PBEsol predicts that AuNi6Ag in P4/mmm has a magnetic moment per atom of 0.4 μB/atom.
TM predicts that Pd4Co3Fe8Mn in P4mm has a magnetic moment per atom of 1.8 μB/atom.